Computed values

The (100) surface of BaMgAg (I4/mmm) (4.7 Å film) was studied in r2SCAN+SOC, where its density of states within about 0.2 eV of the Fermi energy equals 0.711 states/eV per atom. Y2OBr2 (C2/m) was studied in LDA, where its density of states within about 0.2 eV of the Fermi energy equals 0.668 states/eV per atom. the (110) AlZn2La3 surface (P4/mmm) (10.4 Å film) was studied in optB88-vdW, where its density of states within about 0.2 eV of the Fermi energy equals 0.863 states/eV per atom. A two-dimensional crystal of SnNbHf2S8 (P2/m) (1 layer) was studied in r2SCAN+D3(BJ), where its density of states within about 0.2 eV of the Fermi energy equals 0.263 states/eV per atom. the (100) NiRhLaSi2 surface (I-4m2) (6.1 Å film) was studied in r2SCAN, where its density of states within about 0.2 eV of the Fermi energy equals 0.616 states/eV per atom. Within HSE12s, the (110) surface of NbCu2 (I4/mmm) (9.6 Å film) is found to have a density of states within about 0.2 eV of the Fermi energy of 0.609 states/eV per atom. Within r2SCAN, the (111) Tl3Ca surface (Pm-3m) (16.5 Å film) (remark: doubtful) is found to have a density of states within about 0.2 eV of the Fermi energy of 0.597 states/eV per atom. PtZr2Ge2 (P4/mbm) was studied in PBEsol, where its density of states within about 0.2 eV of the Fermi energy equals 0.504 states/eV per atom. A (100) film of Ta3WMo2 (about 9 Å thick (on the ordered crystal's own axes), with Nb for the outermost Mo) was studied in r2SCAN (remark: doubtful), where its density of states within about 0.2 eV of the Fermi energy equals 0.901 states/eV per atom. A (110) film of Sr2Ir (about 8 Å thick, with Pt for the outermost Ir) was studied in HISS (remark: doubtful), where its density of states within about 0.2 eV of the Fermi energy equals 0.503 states/eV per atom. Within r2SCAN, the (010) V3Ti surface (Cmcm) (8.6 Å film) is found to have a density of states within about 0.2 eV of the Fermi energy of 1.436 states/eV per atom. the (010) Al2Mn surface (Fddd) (3.9 Å film) was studied in HSE06, where its density of states within about 0.2 eV of the Fermi energy equals 0.459 states/eV per atom, its spin polarisation near the Fermi level equals -55.08 % and its highest spin magnetic moment among all atomic sites equals 3.784 μ_B.